Computed values

Task: estimate the ωB97M-V//ωB97X-D3(BJ) result for gaseous SeH(SiMe3) (name: hydrido(trimethylsilyl)selenium) (remark: the ion is at best metastable).
Answer: H 1s character of the excess-electron orbital in the fragmented anion 47 %, Se 4p character of the excess-electron orbital in the fragmented anion 42 %, proportion of the fragmented anion's extra-electron orbital not accounted for by shells occupied in the isolated atoms 9 % and root-mean-square radius of the orbital occupied by the excess electron in the dissociated anion 2.1 Å